CdNaO2Rb (No. 15) / DFT (r2SCAN) / formation energy: -1.31 eV/atom
InNZr4 (No. 10), neutral missing Zr atom (site 3 of 5), 24-atom supercell, referenced to the pure elements / DFT (r2SCAN) / formation energy: 2.03 eV
Al6As5P (No. 8) / PBE0 / calculated widest gap near the Fermi level: 2.927 eV / calculated gap between filled and empty levels: 2.927 eV
CoIn2 (No. 140) / PBEsol+SOC / density of states within about 0.2 eV of the Fermi level: 0.737 states/eV per atom
InPd4Y5 (101) surface (No. 123), 6.9 Å thick / hybrid DFT (HSE06) / calculated band gap: 0.00 eV
Ag3CuZn12 (P4/mmm) / MVS / density of states within about 0.4 eV of the Fermi level: 0.247 states/eV per atom
BaBeHP (11-20) surface (No. 156), 6.0 Å thick / HISS / calculated smallest direct gap: 2.340 eV
Sc4TiAl3 (P4/mmm) / hybrid DFT (HSE06) / density of states within about 0.4 eV of the Fermi level: 0.374 states/eV per atom / spin polarisation near the Fermi level: -7.16 % / largest spin moment on one atom: 2.031 μB
Ir3Rh3Ti2 (No. 187), Ta substitutional on Ti (site 2 of 2), site fraction 1/6 / r2SCAN+rVV10 / density of states within about 0.4 eV of the Fermi level: 0.724 states/eV per atom
NiAl2 (I4/mmm), (100) surface, 6.0 Å film / mBEEF (remark: doubtful) / density of states within about 0.2 eV of the Fermi level: 0.536 states/eV per atom
AuInSn (No. 216) / PET-OMat-S (machine-learned potential) / longitudinal speed of sound in a polycrystal: 2.752 km/s / transverse speed of sound in a polycrystal: 1.263 km/s / elastic Debye temperature: 143.9 K
YWN3 (C2/c), (001) surface, 11.6 Å film / DFT (PBEsol) / calculated smallest direct gap: 1.652 eV
CrCu3Pd3 (0001) surface (No. 176), 4.4 Å thick / DFT (PBEsol) (remark: not the ground state) / density of states within about 0.2 eV of the Fermi level: 0.788 states/eV per atom / spin polarisation near the Fermi level: 50.72 % / largest spin moment on one atom: 3.228 μB
Ag3Ga9Sr (No. 2), neutral missing Ga atom (site 5 of 5), 26-atom supercell, referenced to the pure elements / DFT (r2SCAN) / formation energy: 0.10 eV
double perovskite NbO6ScSr2 (No. 14) / DD-RSH-CAM / calculated widest gap near the Fermi level: 5.854 eV / calculated gap between filled and empty levels: 5.854 eV
Ta3Nb2Au (P4/mmm), (110) surface, 9.4 Å film / DFT (PBEsol) / work function: 4.68 eV
VCo2Si3 (R3m), Fe substituting for Co (next to 5 Si and 3 V), 1 in 8 / DFT (r2SCAN) / density of states within about 0.4 eV of the Fermi level: 0.538 states/eV per atom
AlTe2Y6 (No. 189) / DFT-LDA / density of states within about 0.2 eV of the Fermi level: 1.600 states/eV per atom
CrMo3 (110) surface (No. 123), 4.3 Å thick / vdW-DF3-opt2 (remark: doubtful) / density of states within about 0.2 eV of the Fermi level: 1.184 states/eV per atom
CaLaZn (I4mm), (100) surface, 5.4 Å film / WC (remark: doubtful: it includes the strain energy of another functional's geometry) / surface energy: 1.11 J/m2
Ga2OSc6 (No. 225), neutral missing Sc atom, 36-atom supercell, referenced to the pure elements / DFT (r2SCAN) / formation energy: 0.92 eV
Al2Cs2O7Sb2 (10-11) surface (No. 164), 8.7 Å thick / TASK / calculated band gap: 3.01 eV
Sc2TiZn3 (No. 123) / DFT (PBEsol) (remark: without LO-TO splitting) / highest zone-center phonon: 231 cm-1
ordered ZnS0.4Se0.2Te0.4 (No. 160), neutral missing S atom (site 2 of 2), 40-atom supercell, referenced to the pure elements / DFT (PBEsol) / formation energy: 3.66 eV